Computed values

Q: What does r2SCAN+rVV10 with HSE06 band edges give for cubic Gd$_2$Sn$_2$O$_7$ (110) deposited on cubic InP (110) (remark: 4f levels left out)?
A: The valence band lineup (Gd$_2$Sn$_2$O$_7$ measured from InP) is -2.10 eV and the conduction band lineup (Gd$_2$Sn$_2$O$_7$ measured from InP) is 1.07 eV.

Q: What does r2SCAN+rVV10 give for hexagonal C (0001)/tetragonal SnO (001) (remark: this method failed a lab check: work of separation)?
A: The interface separation energy is 0.264 J m⁻².

Task: estimate the r2SCAN+rVV10 result for R-3m PdCoO2(0001) on P4/mbm Hf3Ge2(100).
Answer: interface separation energy 5.41 J m⁻², shortest nearest-neighbour distance across the interface 2.41 Å and ΔΦ (PdCoO$_2$ relative to Hf$_3$Ge$_2$) 1.01 eV

Task: estimate the r2SCAN+rVV10 with HSE06 band edges result for P-43m Cu3VS4(110) on F-43m AlSb(110).
Answer: valence band lineup (Cu$_3$VS$_4$ measured from AlSb) -0.837 eV and conduction band lineup (Cu$_3$VS$_4$ measured from AlSb) -0.389 eV

Q: What does r2SCAN+rVV10 give for cubic ScSe (100)/cubic BaO (100)?
A: The shortest nearest-neighbour distance across the interface is 2.01 Å and the potential step due to the interface dipole is 2.16 eV.

Q: What does DFT-r2SCAN give for the (001) surface of rock salt BaO?
A: The surface energy σ is 0.39 J m⁻².

Q: What does DFT-r2SCAN give for the (310) surface of Mg3Se2S (Cmc21)?
A: The surface energy σ is 0.54 J m⁻².

Q: What does r2SCAN+rVV10 with HSE06 band edges give for orthorhombic SiS$_2$ (010) deposited on tetragonal K$_2$MgH$_4$ (001)?
A: The valence band lineup (SiS$_2$ measured from K$_2$MgH$_4$) is -2.62 eV and the conduction band lineup (SiS$_2$ measured from K$_2$MgH$_4$) is -3.35 eV.